## Ag1 Cu1 F6 in R-3, biaxial ε$_{∥}$ = +1.2%, (11-20) plane
SevenNet-0 (machine-learned potential) results
ΔE vs. the undeformed cell: 0.623 meV atom⁻¹
mean in-plane stress σ$_{∥}$ (positive = tensile): 0.589 GPa

## Au2 Cs1 K2 P2 Rb1 in Pm, biaxial ε$_{∥}$ = -2%, (001) plane
GGA-PBEsol results
ΔE vs. the undeformed cell: 1.709 meV atom⁻¹
mean in-plane stress σ$_{∥}$ (positive = tensile): -0.475 GPa

## Ag2 S4 Si1 Zn1 in Pc, -2% [001] uniaxial strain
LDA results
ΔE vs. the undeformed cell: 1.330 meV atom⁻¹
uniaxial normal stress (compression negative): -1.046 GPa

## Ag1 Cu1 Ga2 O4 in P-6m2, biaxial ε$_{∥}$ = -3.6%, (0001) plane
LDA results
ΔE vs. the undeformed cell: 31.54 meV atom⁻¹
mean in-plane stress σ$_{∥}$ (positive = tensile): -13.65 GPa